First-principles data

| Formula | Symmetry | Method | Modulus of rigidity (G) [GPa] | Young's modulus E [GPa] | Negative ratio of transverse to axial strain | Mass per unit volume [g cm⁻³] | Bulk modulus [GPa] | Universal elastic anisotropy (A_U) |
|---|---|---|---|---|---|---|---|---|
| YIrGe | Pnma | r2SCAN meta-GGA | 71.8 | 185 | 0.29 | 10.5 | 144 | 0.36 |